[r2SCAN+U shifted to the HSE06 gap] BiCrMnO6 (P42nm): calculated blueshift of the absorption onset from the bandgap = 0.74 eV, absorption threshold for vertical transitions at α = 10 μm⁻¹ = 3.06 eV, direct-transition absorption coefficient α(589 nm) = 2.9 per μm, ideal solar conversion efficiency of a 0.5 micron thick PV cell without phonon-assisted absorption = 13.5 %
[r2SCAN+rVV10 shifted to the HSE06 gap] Na3LiPa2Te6 (C2/m): calculated blueshift of the absorption onset from the bandgap = 0.01 eV, absorption threshold for vertical transitions at α = 10 μm⁻¹ = 3.48 eV, direct-transition absorption coefficient α(589 nm) = 0.00 per μm, ideal solar conversion efficiency of a 0.5 micron thick PV cell without phonon-assisted absorption = 11.0 %
[r2SCAN+rVV10 shifted to the HSE06 gap] UH4I5 (I4): calculated blueshift of the absorption onset from the bandgap = 0.06 eV, absorption threshold for vertical transitions at α = 10 μm⁻¹ = 2.17 eV, direct-transition absorption coefficient α(589 nm) = 5.2 per μm, ideal solar conversion efficiency of a 0.5 micron thick PV cell without phonon-assisted absorption = 28.1 %
[r2SCAN shifted to the HSE06 gap] Ba3IrLu2O9 (P-3m1): calculated blueshift of the absorption onset from the bandgap = 0.06 eV, absorption threshold for vertical transitions at α = 10 μm⁻¹ = 2.15 eV, direct-transition absorption coefficient α(589 nm) = 6.3 per μm, ideal solar conversion efficiency of a 0.5 micron thick PV cell without phonon-assisted absorption = 23.9 %
[r2SCAN+rVV10 shifted to the HSE06 gap] C8H6Br2O4 (P21/c): calculated blueshift of the absorption onset from the bandgap = 0.19 eV, absorption threshold for vertical transitions at α = 10 μm⁻¹ = 2.92 eV, direct-transition absorption coefficient α(589 nm) = 0.00 per μm, ideal solar conversion efficiency of a 0.5 micron thick PV cell without phonon-assisted absorption = 13.7 %
[r2SCAN+rVV10 shifted to the HSE06 gap] Fr2CeAg2Te4 (C2/m): calculated blueshift of the absorption onset from the bandgap = 0.36 eV, absorption threshold for vertical transitions at α = 10 μm⁻¹ = 1.64 eV, direct-transition absorption coefficient α(589 nm) = 23 per μm, ideal solar conversion efficiency of a 0.5 micron thick PV cell without phonon-assisted absorption = 16.8 %
[r2SCAN+U shifted to the HSE06 gap] Na2CdCoO4 (I-4): calculated blueshift of the absorption onset from the bandgap = 0.09 eV, absorption threshold for vertical transitions at α = 10 μm⁻¹ = 2.84 eV, direct-transition absorption coefficient α(589 nm) = 0.00 per μm, ideal solar conversion efficiency of a 0.5 micron thick PV cell without phonon-assisted absorption = 10.6 %
[r2SCAN+rVV10 shifted to the HSE06 gap] I2Se2TiV (Imm2): calculated blueshift of the absorption onset from the bandgap = 0.13 eV, absorption threshold for vertical transitions at α = 10 μm⁻¹ = 2.26 eV, direct-transition absorption coefficient α(589 nm) = 2.5 per μm, ideal solar conversion efficiency of a 0.5 micron thick PV cell without phonon-assisted absorption = 22.9 %
[r2SCAN+U+rVV10 shifted to the HSE06 gap] V3SeI3Br4 (P1): calculated blueshift of the absorption onset from the bandgap = 0.08 eV, absorption threshold for vertical transitions at α = 10 μm⁻¹ = 1.63 eV, direct-transition absorption coefficient α(589 nm) = 12 per μm, ideal solar conversion efficiency of a 0.5 micron thick PV cell without phonon-assisted absorption = 29.0 %
[r2SCAN shifted to the HSE06 gap] Cu2HgS4Si (I-42m): calculated blueshift of the absorption onset from the bandgap = 0.03 eV, absorption threshold for vertical transitions at α = 10 μm⁻¹ = 2.64 eV, direct-transition absorption coefficient α(589 nm) = 5.0 per μm, ideal solar conversion efficiency of a 0.5 micron thick PV cell without phonon-assisted absorption = 29.5 %
[r2SCAN shifted to the HSE06 gap] Cu2GdO2Se2Y (P4mm): calculated blueshift of the absorption onset from the bandgap = 0.05 eV, absorption threshold for vertical transitions at α = 10 μm⁻¹ = 3.09 eV, direct-transition absorption coefficient α(589 nm) = 0.00 per μm, ideal solar conversion efficiency of a 0.5 micron thick PV cell without phonon-assisted absorption = 12.1 %
[r2SCAN shifted to the HSE06 gap] AuCuF6Rb2 (I4/mmm): calculated blueshift of the absorption onset from the bandgap = 0.07 eV, absorption threshold for vertical transitions at α = 10 μm⁻¹ = 2.80 eV, direct-transition absorption coefficient α(589 nm) = 0.00 per μm, ideal solar conversion efficiency of a 0.5 micron thick PV cell without phonon-assisted absorption = 10.7 %
[r2SCAN+rVV10 shifted to the HSE06 gap] ILaTl (P-3m1): calculated blueshift of the absorption onset from the bandgap = 0.76 eV, absorption threshold for vertical transitions at α = 10 μm⁻¹ = 1.58 eV, direct-transition absorption coefficient α(589 nm) = 61 per μm, ideal solar conversion efficiency of a 0.5 micron thick PV cell without phonon-assisted absorption = 8.2 %
[r2SCAN+rVV10 shifted to the HSE06 gap] LiNa3Pa2Se6 (C2/m): calculated blueshift of the absorption onset from the bandgap = 0.00 eV, absorption threshold for vertical transitions at α = 10 μm⁻¹ = 4.21 eV, direct-transition absorption coefficient α(589 nm) = 0.00 per μm, ideal solar conversion efficiency of a 0.5 micron thick PV cell without phonon-assisted absorption = 12.5 %
[r2SCAN shifted to the HSE06 gap] CuKS4Sc2 (Cmcm): calculated blueshift of the absorption onset from the bandgap = 0.42 eV, absorption threshold for vertical transitions at α = 10 μm⁻¹ = 3.04 eV, direct-transition absorption coefficient α(589 nm) = 1.4 per μm, ideal solar conversion efficiency of a 0.5 micron thick PV cell without phonon-assisted absorption = 16.2 %
[r2SCAN shifted to the HSE06 gap] F6NbRa (C2/m): calculated blueshift of the absorption onset from the bandgap = 4.23 eV, absorption threshold for vertical transitions at α = 10 μm⁻¹ = 7.91 eV, direct-transition absorption coefficient α(589 nm) = 0.00 per μm, ideal solar conversion efficiency of a 0.5 micron thick PV cell without phonon-assisted absorption = 1.0 %